Within EAM (force field), Ta1 W4 [C2/m, No. 12] (-2.4% biaxial strain in the (001) plane) is found to have an energy relative to the unstrained cell of 30.66 meV/atom and a mean in-plane stress, positive in tension of -12.85 GPa.
Within GFN1-xTB (tight binding), CuAu-ordered Ga$_{0.5}$Al$_{0.5}$As (-1% uniaxial strain along [001]) is found to have an energy relative to the unstrained cell of 0.367 meV/atom and a uniaxial stress, positive in tension of -0.512 GPa.
Se1 Sn3 Te2 [C2/m, No. 12] (-1.6% uniaxial strain along [010]) was studied in GGA-PBEsol, where its energy relative to the unstrained cell equals 1.286 meV/atom and its uniaxial stress, positive in tension equals -0.877 GPa.
As1 Bi1 K4 Zn1 [R3m, No. 160] (-1% biaxial strain in the (10-10) plane) was studied in GGA-PBE, where its energy relative to the unstrained cell equals 0.784 meV/atom and its mean in-plane stress, positive in tension equals -0.305 GPa.
Within SevenNet-0+D3(BJ) (machine-learned potential), MgS (magnesium sulfide) [F-43m, No. 216] (-0.75% uniaxial strain along [111]) is found to have an energy relative to the unstrained cell of 0.304 meV/atom and a uniaxial stress, positive in tension of -0.584 GPa.
Within SevenNet-0+D3(BJ) (machine-learned potential), GaS (gallium(II) sulfide) [R-3m, No. 166] (+1.2% biaxial strain in the (0001) plane) is found to have an energy relative to the unstrained cell of 2.347 meV/atom and a mean in-plane stress, positive in tension of 1.398 GPa.
Within GGA-PBEsol, rocksalt silver chloride (+0.75% uniaxial strain along [110]) is found to have an energy relative to the unstrained cell of 0.053 meV/atom and a uniaxial stress, positive in tension of 0.127 GPa.
ordered W$_{0.75}$Mo$_{0.25}$S$_{1.75}$Se$_{0.25}$ [P3m1, No. 156] (+2% biaxial strain in the (0001) plane) was studied in GFN1-xTB (tight binding), where its energy relative to the unstrained cell equals 9.224 meV/atom and its mean in-plane stress, positive in tension equals 4.103 GPa.
Within GGA-PBEsol, ordered NbAs$_{0.25}$P$_{0.75}$ [C2, No. 5] (+2.25% biaxial strain in the (010) plane, other dimensions held) is found to have an energy relative to the unstrained cell of 22.97 meV/atom and a mean in-plane stress, positive in tension of 10.08 GPa.
Within GFN1-xTB (tight binding), Bi4Te2Se [R-3m] (+1.6% uniaxial strain along [1-100]) is found to have an energy relative to the unstrained cell of 0.628 meV/atom and a uniaxial stress, positive in tension of 0.499 GPa.
Bi1 Li4 Nb2 O12 Ta1 [R3, No. 146] (+1.5% uniaxial strain along [0001]) was studied in SevenNet-l3i5 (machine-learned potential), where its energy relative to the unstrained cell equals 1.278 meV/atom and its uniaxial stress, positive in tension equals 2.439 GPa.
Within PET-OMat-S+D3(BJ) (machine-learned potential), As1 In3 P2 [Cm, No. 8] (-3% biaxial strain in the (001) plane) is found to have an energy relative to the unstrained cell of 17.48 meV/atom and a mean in-plane stress, positive in tension of -3.580 GPa.
Al1 Ga3 In3 Sb7 [R3m, No. 160] (-3% uniaxial strain along [0001]) was studied in GGA-PBE, where its energy relative to the unstrained cell equals 6.959 meV/atom and its uniaxial stress, positive in tension equals -2.214 GPa.
ordered Zr$_{0.5}$Ti$_{0.5}$N [R-3m, No. 166] (-1% biaxial strain in the (0001) plane) was studied in CHGNet 0.3.0 (machine-learned potential), where its energy relative to the unstrained cell equals 1.369 meV/atom and its mean in-plane stress, positive in tension equals -2.082 GPa.
1T-hafnium diselenide [P-3m1, No. 164] (-3% biaxial strain in the (0001) plane, other dimensions held) was studied in PET-MAD-S 1.6+D3(BJ) (machine-learned potential), where its energy relative to the unstrained cell equals 20.84 meV/atom and its mean in-plane stress, positive in tension equals -4.749 GPa.
Within SevenNet-l3i5 (machine-learned potential), Ga2 Pd2 Sm1 [I4/mmm, No. 139] (+2% biaxial strain in the (110) plane, other dimensions held) (remark: doubtful: it relaxed to a cell whose proportions differ from the given one's by over 8%) is found to have an energy relative to the unstrained cell of 9.564 meV/atom and a mean in-plane stress, positive in tension of 3.769 GPa.
Sn7Si9 [R3m] (-3% biaxial strain in the (0001) plane) was studied in GGA-PBEsol, where its energy relative to the unstrained cell equals 18.58 meV/atom and its mean in-plane stress, positive in tension equals -3.885 GPa.
Within DFT-LDA, ordered Ta$_{0.5}$Nb$_{0.5}$C [P-6m2, No. 187] (+2.25% biaxial strain in the (10-10) plane) (remark: doubtful: it includes the strain energy of another functional's geometry) is found to have an energy relative to the unstrained cell of 34.19 meV/atom.
Within GGA-PBEsol, Al1 Ga1 O3 [R32, No. 155] (+3% shear strain between [11-20] and [1-100]) is found to have an energy relative to the unstrained cell of 3.265 meV/atom and a shear stress of 3.796 GPa.
Within GGA-PBE, InGaO3 [R-3] (-1% biaxial strain in the (0001) plane) is found to have an energy relative to the unstrained cell of 2.618 meV/atom and a mean in-plane stress, positive in tension of -3.635 GPa.
CuCo7 [P4/mmm] (-1.5% biaxial strain in the (001) plane) was studied in MACE-MPA-0 (machine-learned potential), where its energy relative to the unstrained cell equals 4.051 meV/atom and its mean in-plane stress, positive in tension equals -4.118 GPa.
LiOsO$_{3}$ (lithium osmate) [R-3c, No. 167] (+1.5% biaxial strain in the (0001) plane, other dimensions held) was studied in PET-OMAD-S (machine-learned potential), where its energy relative to the unstrained cell equals 5.390 meV/atom and its mean in-plane stress, positive in tension equals 5.680 GPa.
ordered AgTa$_{0.5}$Nb$_{0.5}$O$_{3}$ [R3, No. 146] (+2% biaxial strain in the (0001) plane, other dimensions held) was studied in rev-vdW-DF2, where its energy relative to the unstrained cell equals 10.14 meV/atom and its mean in-plane stress, positive in tension equals 6.240 GPa.
Ag1 Al1 Cu1 [P3m1, No. 156] (+1.2% uniaxial strain along [0001]) was studied in EAM (force field), where its energy relative to the unstrained cell equals 0.976 meV/atom and its uniaxial stress, positive in tension equals 1.694 GPa.
Ga2AlN3 [Cc] (-2% biaxial strain in the (001) plane) was studied in PET-MAD-S 1.6 (machine-learned potential), where its energy relative to the unstrained cell equals 13.52 meV/atom and its mean in-plane stress, positive in tension equals -10.14 GPa.
thortveitite-type indium disilicate (+2.4% uniaxial strain along [100], other dimensions held) was studied in GGA-PBEsol, where its energy relative to the unstrained cell equals 5.227 meV/atom and its uniaxial stress, positive in tension equals 6.029 GPa.
Within SevenNet-0 (machine-learned potential), ordered In$_{0.5}$Ga$_{0.5}$P$_{0.5}$Sb$_{0.5}$ [Pmm2, No. 25] (+1.2% biaxial strain in the (100) plane) is found to have an energy relative to the unstrained cell of 1.835 meV/atom and a mean in-plane stress, positive in tension of 0.855 GPa.
Within DFT-LDA, ordered Hf$_{0.5}$Ti$_{0.5}$O$_{2}$ [I-4m2, No. 119] (+0.5% biaxial strain in the (110) plane) is found to have an energy relative to the unstrained cell of 0.316 meV/atom and a mean in-plane stress, positive in tension of 1.006 GPa.
Within PET-OMat-S (machine-learned potential), CdZnSSe [R3m] (+0.5% biaxial strain in the (0001) plane) is found to have an energy relative to the unstrained cell of 0.387 meV/atom and a mean in-plane stress, positive in tension of 0.480 GPa.
Within BLYP, Ag2 Al1 Cu2 [R3m, No. 160] (+1.2% uniaxial strain along [0001]) is found to have an energy relative to the unstrained cell of 0.650 meV/atom and a uniaxial stress, positive in tension of 1.179 GPa.
Within GGA-PBE, hexagonal close-packed cadmium (-2% biaxial strain in the (0001) plane) (remark: doubtful) is found to have an energy relative to the unstrained cell of 9.599 meV/atom.
Within PET-OMat-S (machine-learned potential), Fe1 Mn1 Ni6 [P4/mmm, No. 123] (-3% biaxial strain in the (001) plane) is found to have an energy relative to the unstrained cell of 16.43 meV/atom and a mean in-plane stress, positive in tension of -8.532 GPa.